DFT results

α-PbO2-type GeO$_2$ by HSE06 => softest optical mode frequency at q = 0 (negative if unstable) 200.5 cm^-1
HfSnO$_4$ (space group I$\bar{4}$m2) by r2SCAN => formation energy per atom -2.84 eV atom⁻¹
HfTi2Ru (space group P4/mmm) by PBEsol => Debye temperature from elastic constants 366.8 K
Cs$_2$P$_2$SO$_5$ (space group Imm2) by r2SCAN => volume 23.8 Å^3/atom
SrCaSn$_2$Te$_4$ (space group P2/m) by r2SCAN => calculated bandgap 1.39 eV
ScBiSb2Se2Te4 (space group Pm), +0.5% biaxial strain in the (010) plane by HSE06+D3(BJ) => calculated E$_g$^dir 1.217 eV
CuAgIn2S2Se2 (space group P1) by WC (remark: doubtful: it includes the strain energy of another functional's geometry) => formation energy per atom -0.42 eV atom⁻¹
TaRhNi$_2$ (space group P4/mmm) by N12-SX => electronic DOS in a window of about ±0.2 eV centered on the Fermi energy 0.128 states/eV per atom
KMoCl$_6$ (space group R$\bar{3}$) by PET-OMat-S (machine-learned potential) => softest optical mode frequency at q = 0 (negative if unstable) 38.44 cm^-1
B$_2$NP (space group P$\bar{4}$m2) by PBEsol (remark: doubtful) => conduction-band effective mass 0.31 m_0
Hf$_3$SnO$_8$ (space group P2) by r2SCAN => highest zone-center phonon frequency of the computed cell 773.8 cm^-1, ΔE$_{mix}$ vs. Pbcn SnO$_2$ and Pbcn HfO$_2$ 9.331 meV/atom
InMnVCl$_6$ (space group P312) by r2SCAN => volume 25.0 Å^3/atom